Calculated properties

Compound  Symmetry  Theory  Remark  Result
BAl2As2Sb  Pm, no. 6  r²SCAN  -  hole effective mass m_h* harmonically averaged over directions 0.233 m_e
AlPtV  F-43m, no. 216  HSE12  doubtful  hole effective mass m_h* harmonically averaged over directions 0.529 m_e
AuAg2Na3F6  C2/m, no. 12  AM05  doubtful  hole effective mass m_h* harmonically averaged over directions 5.334 m_e
LiYSSe  R3m  TASK  -  hole effective mass m_h* harmonically averaged over directions 0.991 m_e
SnLiCsBr6  P312, no. 149  rev-vdW-DF2  doubtful  hole effective mass m_h* harmonically averaged over directions 3.957 m_e
AuLaS2  P21/m, no. 11  PBEsol  doubtful  hole effective mass m_h* harmonically averaged over directions 0.397 m_e
Li2RbO3  Imm2, no. 44  r²SCAN  -  hole effective mass m_h* harmonically averaged over directions 2.874 m_e
Bi3Ca4K4As  I4mm, no. 107  AM05  doubtful  hole effective mass m_h* harmonically averaged over directions 3.810 m_e
Zn3Mg3S5Se  P3m1, no. 156  PBEsol  -  hole effective mass m_h* harmonically averaged over directions 0.419 m_e; Voigt–Reuss–Hill shear modulus 22.89 GPa; polycrystalline Young's modulus (Hill) 61.39 GPa; C11 98.51 GPa; C12 51.30 GPa
Mg2SrSb2O8  R-3, no. 148  PBEsol+D3(BJ)  -  hole effective mass m_h* harmonically averaged over directions 2.574 m_e
AuCuK2O4  Amm2, no. 38  PBEsol  doubtful  hole effective mass m_h* harmonically averaged over directions 2.314 m_e
K2SrMg2S4  C2/m  r²SCAN  -  hole effective mass m_h* harmonically averaged over directions 1.087 m_e
FrCsPb2F6  Fm-3m  MS-PBEl  -  hole effective mass m_h* harmonically averaged over directions 0.372 m_e
HgNa2SiSSe3  Cm, no. 8  WC  -  hole effective mass m_h* harmonically averaged over directions 0.915 m_e
SnCsF2Br  Cm, no. 8  PBEsol  -  hole effective mass m_h* harmonically averaged over directions 0.845 m_e; Voigt–Reuss–Hill shear modulus 4.02 GPa; polycrystalline Young's modulus (Hill) 10.65 GPa; Voigt-Reuss-Hill Poisson ratio ν_VRH 0.326; aggregate compressional wave velocity V_P 1.939 km s⁻¹
K3Rb3Te2SSe3  R3, no. 146  LDA  -  hole effective mass m_h* harmonically averaged over directions 1.472 m_e